DFT results

Calculations on the band of the Si-O stretch of OH bonded to Si (mixed with the bend of OH bonded to Si; motion of the slab's own bonds; 6 modes per cell) at the reacting site before the step O-H* + SiMe2(NMe2)2 → O-SiMe2(NMe2)* + HNMe2 on alpha-cristobalite SiO₂ (101) surface carrying 4.9 × 10¹⁴ single silanols/cm² (1.6 nm² supercell) with rev-vdW-DF2 (remark: not checked against measurements) yield an infrared intensity I⊥ (per cell, field perpendicular to the surface plane) of 400 km/mol.

With DFT (PBEsol), we obtain for the band of the antisymmetric N-C stretch of CH3 bonded to N (mixed with the rock of CH3 bonded to N; one mode per cell) at the reacting site after the step SiMe3(NMe2) → SiMe3* + NMe2* on adsorbate-free (1̄11) face of monoclinic-phase HfO₂ (1.3 nm² supercell) (remark: not checked against measurements; the product may have lower forms; rough, from few k-points) a total in-plane IR intensity per cell (both components added) of 15 km/mol.